* Rh3Tl2S2 (R-3m): r²SCAN elastic stiffness C11 175 GPa, elastic stiffness C12 75.0 GPa, elastic stiffness C13 52.3 GPa, elastic stiffness C33 143 GPa, elastic stiffness C44 36.5 GPa, elastic stiffness C14 -5.5 GPa